Simulation summary

| formula | symmetry | system | theory | cell volume per atom [A^3/atom] |
|---|---|---|---|---|
| TiTa2O6 | P-1 | no spin | r²SCAN | 11.4 |
| Dy3GaS6 | Cmc21 | - | r²SCAN+rVV10 | 22.5 |
| Mg₆Pt | Cmcm, #63 | - | r²SCAN | 20.3 |
| Si₄Ti₃Zr₂ | P2₁/c, #14 | - | r²SCAN | 16.2 |
| In₂Rh₃S₂ shandite | - | - | r²SCAN | 17.9 |
| Al₅SiSr₅ | P6̄m2, #187 | - | r²SCAN | 27.9 |
| MgZr8 | I4/mmm | - | GGA-PBEsol | 22.1 |
| Hf₂InNb | P4/mmm, #123 | - | r²SCAN | 20.9 |
| Ga₂Te₃ | Cc, #9 | - | HSE06+D3 | 29.6 |
| N₂SrZr | P4/nmm, #129 | - | r²SCAN+rVV10 | 16.9 |
| Rb3Au4 | Cmcm | - | GGA-PBEsol | 30.3 |
| ordered Hg₀.₄Cd₀.₄Zn₀.₂Te | C2, #5 | - | r²SCAN+rVV10 | 33.2 |